[r2SCAN+rVV10 on rev-vdW-DF2 geometries] bare (100) surface of TiN, ordered monolayer of the sulfonic acid C8H18O3S (R-SO3H → RSO3* + ½ H2, R = octyl), 4.48 × 10¹⁴ molecules/cm², 2 per cell (remark: this kind of calculation missed its lab check; such changes were mostly too negative): change in work function on coating = 0.91 eV
[r2SCAN+rVV10 on rev-vdW-DF2 geometries] bare Rh(111), ordered monolayer of the phosphonic acid C11H23O3P (R-PO(OH)2 → RPO3H* + ½ H2, R = undec-10-enyl), 4.02 molecules per nm², 1 per cell (remark: this kind of calculation missed its lab check; such changes were mostly too negative): change in work function on coating = -1.38 eV
[rev-vdW-DF2] (001) face of bare monoclinic ZrO2, ordered monolayer of the alcohol C10H5F17O (R-OH → RO* + H*, R = 1H,1H,2H,2H-perfluorodecyl, H* on a surface anion), 2.48 × 10¹⁴ molecules/cm², 2 per cell (remark: this kind of calculation missed its lab check; such changes were mostly too negative; the surface may rebuild to a lower form): change in work function on coating (the step in the vacuum level, with no band bending) = -0.47 eV
[r2SCAN+rVV10 on rev-vdW-DF2 geometries] bare Pt(111), ordered monolayer of the amine C12H27N (R-NH2 → RNH2*, R = dodecyl), 4.28 molecules per nm², 2 per cell (remark: this kind of calculation missed its lab check; such changes were mostly too negative): change in work function on coating = -3.47 eV
[optB88-vdW on rev-vdW-DF2 geometries] bare WC(0001), ending in W, ordered monolayer of the thiol C12H26S (R-SH → RS* + ½ H2, R = dodecyl), 5.47 molecules per nm², 2 per cell (remark: this kind of calculation missed its lab check; such changes were mostly too negative; noisy by about 0.05 eV): change in work function on coating = -2.42 eV
[rev-vdW-DF2] hydroxylated rutile SnO2(110), with 4.7 terminal OH and 4.7 bridging OH per nm², ordered monolayer of the aminosilane C10H17NSi (O-H* + R-SiMe2(NMe2) → O-SiMe2R* + HNMe2, R = phenyl), 2.33 × 10¹⁴ molecules/cm², 1 per cell (remark: this kind of calculation missed its lab check; sensitive to the slab's thickness; such changes were mostly too negative): change in work function on coating (the step in the vacuum level, with no band bending) = -0.31 eV
[r2SCAN+rVV10 on rev-vdW-DF2 geometries] uncovered (110) surface of GeO2 with the rutile structure, ordered monolayer of the alcohol C4H10O (R-OH → RO* + H*, R = butyl, H* on a surface anion), 4.2 × 10¹⁴ molecules/cm², 3 per cell (remark: this kind of calculation missed its lab check; sensitive to the slab's thickness; such changes were mostly too negative; protons moved, so the layer isn't quite the equation's product): change in work function on coating (the step in the vacuum level, with no band bending) = -2.27 eV
[r2SCAN+rVV10 on rev-vdW-DF2 geometries] unpassivated (0001) face of hexagonal La2O3, ordered monolayer of the phosphonic acid C6H7O3P (R-PO(OH)2 → RPO3H* + H*, R = phenyl, H* on a surface anion), 3.74 × 10¹⁴ molecules/cm², 2 per cell (remark: this kind of calculation missed its lab check; such changes were mostly too negative; protons moved, so the layer isn't quite the equation's product; includes a rearrangement of the surface): change in work function on coating (the step in the vacuum level, with no band bending) = -0.14 eV